DFT results

crystal, functional, remark, reaction energy with each species adsorbed separately [eV]
the reaction AlF2* → AlF* + F* on Ru(0001), rev-vdW-DF2, this method puts whole depositions too far uphill, 0.76